Calculated properties

## AgReO₄ [#31]
r²SCAN results
electron effective mass: 2.80 electron masses

## ErHBrCl [P-3m1]
r²SCAN+rVV10 shifted to the HSE06 gap results
remark: 4f levels left out
onset of direct absorption at 1 per μm: 5.14 eV
calculated onset above band gap: 0.12 eV
onset of direct absorption at 10 per μm: 5.23 eV
direct absorption at 589 nm: 0.00 per μm
efficiency of an ideal solar cell 0.5 μm thick by direct absorption: 0.0 %

## Tl₂Mn₂TiS₆ [#12]
r²SCAN results
states at the Fermi level: 0.44 per eV per atom

## Sr2IrNbO6 [P21/m]
r²SCAN results
electron mass (along [101]): 0.76 m_e
electron mass (along b): 1.1 m_e
electron mass (at 2° from [10−1]): 2.4 m_e

## Ca₂HgPb [#225]
r²SCAN results
elastic constant (C11): 82.1 GPa
elastic constant (C12): 16.5 GPa
elastic constant (C44): 27.6 GPa

## RhPd2Sb6 [P-31m]
r²SCAN results
mean Bader basin volume (Rh): 21.2 Å³
mean Bader basin volume (Pd): 19.4 Å³
mean Bader basin volume (Sb): 25.2 Å³

## Al7Se10 [R32]
r²SCAN+rVV10 results
hole mass (in the ab plane): 23 m_e
hole mass (along c): 2.0 m_e

## V₃Co₄Ga [#123]
r²SCAN results
magnetisation: 0.74 T
spin polarisation at Fermi level: 96 %

## Nb5W4Rh [P4/mmm]
r²SCAN results
formation energy: -0.1 eV per atom

## tetragonal BaBi₄Ti₄O₁₅
r²SCAN shifted to the HSE06 gap results
refractive index at long wavelengths: 2.46
electronic permittivity: 6.03
refractive index at 589 nm: 2.56
birefringence at long wavelengths: 0.034
birefringence at 589 nm: 0.041
Abbe number: 19

## K2U3O8(IO3)4 [P-1]
r²SCAN results
energy above hull: 0.0 meV/atom
cohesive energy: 4.54 eV/atom
density: 5.54 g/cm³
formation energy with spin-orbit coupling: -1.789 eV/atom

## FePd6Cu2 [C2/m]
r²SCAN results
states at the Fermi level per eV per atom of its element (Fe 3d): 0.40
states at the Fermi level per eV per atom of its element (Pd 4d): 0.46
states at the Fermi level per eV per atom of its element (Cu 3d): 0.15

## La₃Pt₄Cu₂ [#12]
r²SCAN results
resistivity times mean free path along worst axis: 42.7 ×10⁻¹⁶ Ω m²

## Na3Ba2NpO6 [C2/m]
r²SCAN results
hole mass (at 2° from c): 8.5 m_e
hole mass (at 2° from the normal to the bc plane): 24 m_e
hole mass (along b): 33 m_e

## LiZnAsO₄·H₂O [#33]
r²SCAN results
quadrupole coupling size (Zn): 7.25 MHz
highest NQR line (Zn): 2.16 MHz
field gradient Vzz (As): -2.15 ×10²¹ V/m²
field gradient's asymmetry (As): 0.55
quadrupole coupling size (As): 16.2 MHz
highest NQR line (As): 8.49 MHz

## Na₆CoF₈ [#225]
r²SCAN+U shifted to the HSE06 gap results
refractive index at long wavelengths: 1.35
electronic permittivity: 1.83
refractive index at 589 nm: 1.36
Abbe number: 87
onset of direct absorption at 1 per μm: 7.76 eV
calculated onset above band gap: 2.63 eV